Simulation summary

Compound, Case, Theory, Remark, Sphere-integrated magnetic moment on the HfCl4 fragment after 305.03 fs [μ_B]
OH-covered amorphous HfO2 (6.7 nm⁻²) whose OH was then replaced by Cl at 6.7 nm⁻², "recoil ejection of HfCl4 from the surface, kick along the outward normal to the group HfCl4 as a whole with ligands that it shared with its neighbours, which has 2 Hf-O and 4 Cl-Hf bonds to the surface and whose Hf lies 2.37 Å below the highest atom, 1.19 nm² cell at 0 K, one trajectory after a recoil of 11.8 eV", r²SCAN molecular dynamics, a learned potential made the glass, 0.00